DFT results

Crystal & Symmetry & Theory & Result \\
\hline
monoclinic FePd$_{3}$Pt$_{2}$ & P2$_{1}$/m, #11 & r²SCAN & Fe 3d PDOS at E$_{F}$ (states/eV/Fe atom) 0.63; Pd 4d PDOS at E$_{F}$ (states/eV/Pd atom) 0.72; Pt 5d PDOS at E$_{F}$ (states/eV/Pt atom) 0.67 \\
hexagonal HfTiN$_{2}$ & P6$_{3}$/mmc, #194 & r²SCAN & Hf 5d PDOS at E$_{F}$ (states/eV/Hf atom) 0.034; Ti 3d PDOS at E$_{F}$ (states/eV/Ti atom) 0.077; N 2p PDOS at E$_{F}$ (states/eV/N atom) 0.010 \\
orthorhombic Li$_{2}$In & Cmcm, #63 & r²SCAN & In 5s PDOS at E$_{F}$ (states/eV/In atom) 0.035; In 5p PDOS at E$_{F}$ (states/eV/In atom) 0.59 \\
Sr2GdCu2RuO8 & P4/mbm & r2SCAN+U & Sr 4d PDOS at E$_{F}$ (states/eV/Sr atom) 0.002; Gd 5d PDOS at E$_{F}$ (states/eV/Gd atom) 0.003; Gd 4f PDOS at E$_{F}$ (states/eV/Gd atom) 0.006; Cu 3d PDOS at E$_{F}$ (states/eV/Cu atom) 0.077; Ru 4d PDOS at E$_{F}$ (states/eV/Ru atom) 0.11; O 2p PDOS at E$_{F}$ (states/eV/O atom) 0.059 \\
orthorhombic Sc$_{3}$Mg$_{3}$In$_{2}$ & Pmmm, #47 & r²SCAN & Sc 3d PDOS at E$_{F}$ (states/eV/Sc atom) 1.13; In 5s PDOS at E$_{F}$ (states/eV/In atom) 0.011; In 5p PDOS at E$_{F}$ (states/eV/In atom) 0.45 \\
monoclinic La$_{2}$CuTe$_{4}$ & P2$_{1}$, #4 & r2SCAN+rVV10 & La 5d PDOS at E$_{F}$ (states/eV/La atom) 0.037; La 4f PDOS at E$_{F}$ (states/eV/La atom) 0.027; Cu 3d PDOS at E$_{F}$ (states/eV/Cu atom) 0.010; Te 5s PDOS at E$_{F}$ (states/eV/Te atom) 0.003; Te 5p PDOS at E$_{F}$ (states/eV/Te atom) 0.083 \\
tetragonal Sc$_{2}$RhGa$_{8}$ & P4/mmm, #123 & r²SCAN & Sc 3d PDOS at E$_{F}$ (states/eV/Sc atom) 0.45; Rh 4d PDOS at E$_{F}$ (states/eV/Rh atom) 0.32; Ga 4s PDOS at E$_{F}$ (states/eV/Ga atom) 0.064; Ga 4p PDOS at E$_{F}$ (states/eV/Ga atom) 0.20 \\
hexagonal ZrTiAl & P6$_{3}$/mmc, #194 & r²SCAN & Zr 4d PDOS at E$_{F}$ (states/eV/Zr atom) 1.06; Ti 3d PDOS at E$_{F}$ (states/eV/Ti atom) 1.37; Al 3p PDOS at E$_{F}$ (states/eV/Al atom) 0.19 \\
orthorhombic YAu$_{5}$Al$_{2}$ & Immm, #71 & r²SCAN & Y 4d PDOS at E$_{F}$ (states/eV/Y atom) 0.57; Au 5d PDOS at E$_{F}$ (states/eV/Au atom) 0.083; Al 3p PDOS at E$_{F}$ (states/eV/Al atom) 0.38 \\
tetragonal Nb$_{2}$MoRu & P4/mmm, #123 & r²SCAN & Nb 4d PDOS at E$_{F}$ (states/eV/Nb atom) 0.30; Mo 4d PDOS at E$_{F}$ (states/eV/Mo atom) 0.26; Ru 4d PDOS at E$_{F}$ (states/eV/Ru atom) 0.38 \\
tetragonal Sr$_{4}$YTe$_{5}$ & I4/m, #87 & r2SCAN+rVV10 & Sr 4d PDOS at E$_{F}$ (states/eV/Sr atom) 0.34; Y 4d PDOS at E$_{F}$ (states/eV/Y atom) 1.25; Te 5s PDOS at E$_{F}$ (states/eV/Te atom) 0.002; Te 5p PDOS at E$_{F}$ (states/eV/Te atom) 0.042 \\
cubic La$_{2}$FeGa$_{6}$ & Fm-3m, #225 & r²SCAN & La 5d PDOS at E$_{F}$ (states/eV/La atom) 0.31; La 4f PDOS at E$_{F}$ (states/eV/La atom) 0.093; Fe 3d PDOS at E$_{F}$ (states/eV/Fe atom) 0.76; Ga 4s PDOS at E$_{F}$ (states/eV/Ga atom) 0.035; Ga 4p PDOS at E$_{F}$ (states/eV/Ga atom) 0.17 \\
orthorhombic Ca$_{2}$Cu$_{3}$As$_{4}$ & Ibam, #72 & r²SCAN & Ca 3d PDOS at E$_{F}$ (states/eV/Ca atom) 0.096; Cu 3d PDOS at E$_{F}$ (states/eV/Cu atom) 0.10; As 4s PDOS at E$_{F}$ (states/eV/As atom) 0.020; As 4p PDOS at E$_{F}$ (states/eV/As atom) 0.29 \\
hexagonal CaRh$_{6}$GeAs$_{3}$ & P-6m2, #187 & r²SCAN & Ca 3d PDOS at E$_{F}$ (states/eV/Ca atom) 0.17; Rh 4d PDOS at E$_{F}$ (states/eV/Rh atom) 0.58; Ge 4s PDOS at E$_{F}$ (states/eV/Ge atom) 0.033; Ge 4p PDOS at E$_{F}$ (states/eV/Ge atom) 0.15; As 4s PDOS at E$_{F}$ (states/eV/As atom) 0.033; As 4p PDOS at E$_{F}$ (states/eV/As atom) 0.25 \\
Y2Fe3 & Cmce & r²SCAN & Y 4d PDOS at E$_{F}$ (states/eV/Y atom) 0.58; Fe 3d PDOS at E$_{F}$ (states/eV/Fe atom) 0.59 \\
CuCrVS4 & Imma & r²SCAN & Cu 3d PDOS at E$_{F}$ (states/eV/Cu atom) 0.25; Cr 3d PDOS at E$_{F}$ (states/eV/Cr atom) 0.18; V 3d PDOS at E$_{F}$ (states/eV/V atom) 1.00; S 3p PDOS at E$_{F}$ (states/eV/S atom) 0.20 \\